Crystal  Space group  System  Method  Remark  Result
YCrO$_{3}$  R$\bar{3}$c  -  HSE06  not the ground state  theoretical VBM–CBM gap 4.09 eV
In$_{2}$Sc$_{2}$AlN$_{5}$  R3m  -  PBEsol  -  electron effective mass 0.40 m₀
Sc$_{3}$Se  Cmcm  -  LDA  -  electronic DOS in a window of about ±0.2 eV centered on the Fermi energy 1.006 states/eV per atom
TaMo3Se7Te  P3m1  at 4.5 GPa  rVV10  without LO-TO splitting  highest Γ-point phonon frequency 328 cm-1
Rb$_{2}$AgNbO$_{4}$  I$\bar{4}$2m  -  r2SCAN  -  average volume per atom 20.6 Å³ per atom
MgCdSSe  Pmm2  at 0.5 GPa  r2SCAN  -  longest Mg bond length in the first coordination shell 2.551 Å; volumetric change -0.872 %
Nb$_{3}$Co$_{2}$Al$_{3}$  P$\bar{6}$2m  on the lattice of Nb3Co2In3  r2SCAN  -  nearest-neighbor distance averaged over all atoms 2.706 Å; average distance from the Al site to its 12 nearest neighbors 2.970 Å
ScNi2Pb  Fm-3m  -  PBEsol  without LO-TO splitting  highest Γ-point phonon frequency 224 cm-1
TaWMo$_{2}$N$_{4}$  Pmm2  -  r2SCAN  -  E$_{f}$ -0.59 eV atom⁻¹
Al₂GaInP₄  I-4  -  PBEsol  -  maximum phonon frequency at Γ (simulation cell) 444.3 cm-1; enthalpy of mixing ΔH$_{mix}$ from the I$\bar{4}$2d end members InAlP$_{2}$ and GaAlP$_{2}$ 6.717 meV atom⁻¹
HfMoC  P31m  -  HSE06  -  electronic DOS in a window of about ±0.2 eV centered on the Fermi energy 0.402 states/eV per atom
BaCaCdAs$_{2}$  Cmc2$_{1}$  -  r2SCAN  -  directionally averaged hole effective mass (harmonic mean) 0.269 m₀